Simulation summary

Calculations on the reaction [C2H3O2]* + Ru(PhEt)(Et-chd) → [C2H3O2]Ru(PhEt)* + Et-chd (Ru(PhEt)(Et-chd) = (1-ethyl-1,4-cyclohexadiene)(ethylbenzene)ruthenium) at a full inhibitor layer of acetic acid (bound by AcOH + OH* → C2H3O2* + H2O; 3.4 per nm²), less one molecule per cell, on a-SiO2 (4.1 OH/nm²) (A = 1.45 nm², P = 10 Pa) with transition-state theory on r2SCAN+rVV10 (remark: not checked against measurements; crowded by its periodic images; from a constrained structure, not a true saddle; one patch of a glass that a learned potential made; the products lie above the transition state; the slab has a lower form; with estimated vibrations) yield a lg(A/s⁻¹) for the forward reaction of the adsorbed reactant, T = 250 °C of 13.0 and a log10 k_fwd (k_fwd in s⁻¹, adsorbed reactant) at 250 °C of -11.3.